Calculated properties

| Compound | Case | Method | Calculated smallest direct gap [eV] | lab value |
|---|---|---|---|---|
| InP | +0.75% axial strain in the [110] direction | DFT (LDA) | 0.561 | unstrained InP (F-43m): band gap 1.35 eV (300 K) |